Computed values

r2SCAN meta-GGA run on lithium tantalum oxide (Li3TaO4) in P2/c, No. 13, point defect N_O (5-fold site), substituted fraction x = 1/16 finished: largest on-site spin moment = 0.523 Bohr magnetons
HISS run on strontium rhenium fluoride (SrReF6) in Fm-3m, No. 225, (110) surface, 9.2 Å thick film finished: largest on-site spin moment = 1.813 Bohr magnetons
DFT (PBEsol) run on cesium rubidium manganese oxide (Cs2RbMnO4) in Imm2, No. 44, (100) surface, 9.4 Å thick film finished: largest on-site spin moment = 1.448 Bohr magnetons
HSE03 run on CaFeO2Cl(100) surface in C2/m, No. 12, 9.4 Å thick film (remark: not the ground state) finished: largest on-site spin moment = 4.043 Bohr magnetons
r2SCAN+rVV10 run on K2VCl3F in Immm, (010) surface, 4.9 Å film (remark: not the ground state) finished: largest on-site spin moment = 2.393 Bohr magnetons
DFT-LDA run on Ti-Nb-Mn compound TiNb2Mn3 in P4/mmm, No. 123 (remark: doubtful) finished: largest on-site spin moment = 0.000 Bohr magnetons
rev-vdW-DF2 run on CaMo2O4 in Imma finished: largest on-site spin moment = 1.696 Bohr magnetons
r2SCAN meta-GGA run on molybdenum zinc indium fluoride (MoZnInF6) in P312, No. 149 finished: largest on-site spin moment = 1.994 Bohr magnetons
DFT (PBEsol) run on calcium iron nitride (Ca2FeN2) in C2/m, No. 12, (001) surface, 22.5 Å thick film (remark: not the ground state) finished: largest on-site spin moment = 1.582 Bohr magnetons
r2SCAN+D3(BJ)-ATM run on Li4MoO5 in P-1, P substituting for O (site 2 of 5), 1 in 20 (remark: doubtful: differences from other cells or methods may come from unequal k-meshes, smearings or other settings) finished: largest on-site spin moment = 0.426 Bohr magnetons
PBEsol+U run on NiBiAsO5 in P-1 finished: largest on-site spin moment = 1.819 Bohr magnetons
mTASK run on cobalt bromide (CoBr2) in P-3m1, No. 164, 2D slab, 1 layer thick finished: largest on-site spin moment = 2.733 Bohr magnetons
HISS run on Fe3Co2Ni in P3m1, (11-20) surface, 4.9 Å film (remark: not the ground state) finished: largest on-site spin moment = 3.364 Bohr magnetons
DFT (PBEsol) run on HCrO2 in Cc, No. 9 (remark: doubtful: it relaxed to a cell whose proportions differ from the given one's by over 8%) finished: largest on-site spin moment = 2.393 Bohr magnetons
MS2 run on MnSeO4 in Pnma, No. 62 (remark: not the ground state) finished: largest on-site spin moment = 4.575 Bohr magnetons [observed: ordered moment 4.95 μB (β, ZnSO4 type, for Mn, 5 K, neutron diffraction)]
r2SCAN meta-GGA run on sodium thallium chromium chloride (NaTl2CrCl6) in P-3m1, No. 164, (10-10) surface, 11.9 Å thick film finished: largest on-site spin moment = 2.808 Bohr magnetons
r2SCAN+D3(BJ) run on Cs2MoOCl5(100) surface in I4mm, No. 107, 14.3 Å thick film finished: largest on-site spin moment = 0.467 Bohr magnetons
HSE06 hybrid DFT run on copper gallium iron sulfide (Cu4Ga3FeS8) in C2, No. 5 finished: largest on-site spin moment = 3.833 Bohr magnetons
HSE03 run on zirconium vanadium sulfide (ZrVS4) in Pc, No. 7 finished: largest on-site spin moment = 1.462 Bohr magnetons
AM05 run on VH4O2ICl in Cm (remark: not the ground state) finished: largest on-site spin moment = 2.735 Bohr magnetons
PBEsol+U run on sodium copper fluoride (NaCuF3) in Pnma, No. 62 (remark: doubtful: the run may have ended in a false, metastable or unconverged electronic or spin state) finished: largest on-site spin moment = 0.000 Bohr magnetons
DFT (PBEsol) run on NaNiAsO4 in R-3, No. 148 finished: largest on-site spin moment = 1.565 Bohr magnetons
r2SCAN meta-GGA run on RbCrS2O8 in P-3, N substituting for O (4-fold site), 1 in 24 finished: largest on-site spin moment = 2.527 Bohr magnetons
r2SCAN+D3(BJ) run on Cs2MoOF5 in I4mm, No. 107 finished: largest on-site spin moment = 0.523 Bohr magnetons